Simulation summary

ordered Cd0.5Hg0.5Te (space group No. 115), +2% strain along the [100] axis, no transverse cell relaxation; PBEsol; strain energy per atom 2.443 meV/atom; applied uniaxial stress (σ > 0 for tension) 1.236 GPa